Simulation summary

Compound; Case; Functional; Remark; Electric field in the film perpendicular to the interfaces (positive in the polarisation direction) [MV/cm]
MFM capacitor at V = 0 (film: Pca21 Hf₀.₅Zr₀.₅O₂ (001), both electrodes: Mo (110)); 8 cation planes thick, ordered alloy, bcc Mo strained to fit the film, abrupt single-domain model, polarization counted from cubic fluorite, with 1/2 F added for each outermost cation at its top interface, polarized away from the top interface; PBEsol on r2SCAN+rVV10 geometries; not checked against measurements; 1.3
zero-bias (short-circuit) wurtzite GaN(0001) capacitor with two NbO₂-terminated SrNbO₃(001) contacts; 8 cation planes thick, cubic perovskite SrNbO3 strained to fit the film, single domain; r2SCAN+rVV10; "not checked against measurements; an interface reacted; sensitive to the k-mesh"; 1.1
MFM capacitor at V = 0 (film: Pca21 Hf₀.₅Zr₀.₅O₂ (001), both electrodes: Ir (111)); 8 cation planes thick, ordered alloy, fcc Ir strained to fit the film, abrupt single-domain model, polarization counted from cubic fluorite; TASK on r2SCAN+rVV10 geometries; "not checked against measurements; the electrode is strained by up to 6.7%"; 2.8
a shorted capacitor of polar (Pca21) Hf0.5Zr0.5O2 (001) between N-ended TiN(111) electrodes; 8 cation planes thick, ordered alloy, rock-salt TiN strained to fit the film, abrupt single-domain model, polarization counted from cubic fluorite, with 1 O added for each outermost cation at its top interface, polarized toward the top interface; PBEsol on r2SCAN+rVV10 geometries; "not checked against measurements; an electrode reconstructed"; 0.9
polar orthorhombic Hf₀.₅Zr₀.₅O₂(111) thin film (space group Pca2_1) with rhodium (111) top and bottom electrodes shorted together; 6 cation planes thick, ordered alloy, fcc Rh strained to fit the film, abrupt single-domain model, polarization counted from cubic fluorite, with 1/2 O removed and 1/2 F added for each outermost cation at its top interface, polarized away from the top interface; RPBE on r2SCAN+rVV10 geometries; not checked against measurements; 2.6
shorted MIM capacitor with a wurtzite Al₀.₆₇Sc₀.₃₃N(0001) dielectric and Pt(111) electrodes; 8 cation planes thick, ordered alloy with zigzag chains of the rarer cation, fcc Pt strained to fit the film, single domain, with In in place of all the outermost cations at its top interface, polarized toward the top interface; RPBE on r2SCAN+rVV10 geometries; "not checked against measurements; a band edge is near the Fermi level in r2SCAN+rVV10, so carriers may spill into the film"; 6.9
MFM capacitor at V = 0 (film: Pca21 ZrO₂ (001), both electrodes: Mo (110)); 8 cation planes thick, bcc Mo strained to fit the film, abrupt single-domain model, polarization counted from cubic fluorite, with 1/2 O removed for each outermost cation at its top interface, polarized toward the top interface; r2SCAN+rVV10; not checked against measurements; -2.0
shorted MIM capacitor with a wurtzite Zn₀.₆₇Mg₀.₃₃O(0001) dielectric and Mo(110) electrodes; 8 cation planes thick, ordered alloy with zigzag chains of the rarer cation, bcc Mo strained to fit the film, single domain; r2SCAN+rVV10; "not checked against measurements; the electrode is strained by up to 5.3%; an interface reacted; carriers spilled into the film in r2SCAN+rVV10, so barriers and fields reflect a pinned band edge, not the interface"; 3.4